formula, space group, system, method, remark, "shift per unit pressure of the (0/-1) defect level measured from the valence band edge, ET − EV [meV/GPa]", "pressure coefficient of the (0/-1) transition level relative to the conduction band, as depth below the CBM [meV/GPa]"
rhombohedral LaAlO3, R-3c, "Ca on La's site next to Ca on La's site, in its lowest form at each charge", DD-r2SCAN, "rough, as the host's stress is far from linear; not checked against measurements", -18, 10